SrZn2(AsO4)2 (P21/c); r2SCAN meta-GGA; m<sub>e</sub>* along b 0.43 mₑ; m<sub>e</sub>* along [10−1] 0.44 mₑ; effective electron mass at 4° to the [101] direction 0.45 mₑ
SrB2S4 (P21/c); r2SCAN meta-GGA; avg. Bader vol. (Sr) 19.4 Å3; avg. Bader vol. (B) 3.6 Å3; avg. Bader vol. (S) 26.6 Å3
CsCeZn2Br8 (R-3); r2SCAN+U; avg. Bader charge (Cs) 0.89 e; avg. Bader charge (Ce) 2.02 e; avg. Bader charge (Zn) 1.03 e; avg. Bader charge (Br) -0.62 e
Y<sub>3</sub>Zn<sub>3</sub>Ga<sub>8</sub> (Immm); r2SCAN meta-GGA; absorption cross section per unit volume of a small sphere in water from 400 to 700 nm 10 μm²/μm³; absorption cross section per unit volume of a small sphere in water from 700 to 1350 nm 3.8 μm²/μm³
Pd<sub>3</sub>Cu<sub>2</sub>Au<sub>3</sub> (Pmmm); r2SCAN meta-GGA; imaginary part of the interband dielectric function at 0.5 eV 38; imaginary part of the interband dielectric function at 0.75 eV 26; imaginary part of the interband dielectric function at 1 eV 21; imaginary part of the interband dielectric function at 1.25 eV 21; imaginary part of the interband dielectric function at 1.5 eV 20; imaginary part of the interband dielectric function at 2 eV 15
rhombohedral Ni3Se2 (R32); r2SCAN meta-GGA; bulk modulus B<sub>0</sub> 117 GPa
La2PtZn3Al4 (P-4m2); r2SCAN meta-GGA; cell volume per atom 19.8 Å³ per atom
PbNiSi2O6 (C2/c); r2SCAN+U; electric field gradient V<sub>zz</sub> at Si -3.87 ×10²¹ V/m²; EFG asymmetry parameter η at the Si site 0.36
CaRhZn<sub>4</sub> (Pmma); r2SCAN meta-GGA; reflection dip wavelength λ<sub>dip</sub> 440 nm; dip reflectance 48 %
Rb<sub>3</sub>Dy<sub>2</sub>BiTe<sub>6</sub> (C2/m); r2SCAN+rVV10; energy separation ΔE to the next valence band 0.00 eV
Ag<sub>6</sub>ZrF<sub>12</sub> (R-3); r2SCAN meta-GGA; 4d-projected electron count per Ag site in the occupied bands 9.7; occupied Ag 4d band center relative to the Fermi level -1.68 eV; 4d-projected electron count per Zr site in the occupied bands 1.5; occupied Zr 4d band center relative to the Fermi level -5.60 eV; 2p-projected electron count per F site in the occupied bands 5.6; occupied F 2p band center relative to the Fermi level -4.37 eV
La<sub>3</sub>MgP<sub>2</sub>N<sub>6</sub> (P-3m1); r2SCAN meta-GGA; absorption cross section per unit volume of a small sphere in water from 400 to 700 nm 3.9 μm²/μm³; absorption cross section per unit volume of a small sphere in water from 700 to 1350 nm 7.3 μm²/μm³